According to r2SCAN0, a neutral O-site vacancy in pyrophanite (TiMnO3) [R-3] (μ_O at the O-rich limit) has an energy of formation of 6.0 eV.

At the r2SCAN meta-GGA level, the L12 Pd3Mn (111) surface shows an E_vac − E_F of 4.7 eV.

At the r2SCAN meta-GGA level, double perovskite RuYSr2O6 shows a cell volume per atom of 14 A^3/atom.

According to r2SCAN meta-GGA, ordered ZnTe0.25Se0.75 [I-42m] has a cell volume per atom of 24 A^3/atom.

According to the study of adsorption in BEEF-vdW (on RPBE's structures), the Pd2CoTe2 (010) surface [Ibam] has a BEEF-vdW ensemble spread of the H* binding energy of 0.09 eV, a BEEF-vdW ensemble spread of the S* binding energy of 0.12 eV and a Bayesian error estimate (BEEF-vdW) for the difference in hydrogen and sulfur adsorption energies of 0.09 eV.

According to G₀W₀@r2SCAN (with r2SCAN's spin-orbit coupling added), Ge5TeSe4 [C2/m] has a calculated smallest direct gap from G0W0 with spin-orbit coupling of 0.14 eV and a calculated difference between the direct and fundamental band gaps (G0W0+SOC) of 0.00 eV.

According to QSGW with the vertex, MgCaGe [Pnma] has a QP energy gap at the vertex-corrected QSGW level of 0.54 eV and a smallest direct gap in vertex-corrected quasiparticle self-consistent GW of 0.65 eV.

According to the study of adsorption in HSE06 (starting from r2SCAN's structures), the SnAlNb4C2 (0001) surface [P-6m2] has a DFT-HSE06 adsorption energy of atomic oxygen of -2.68 eV.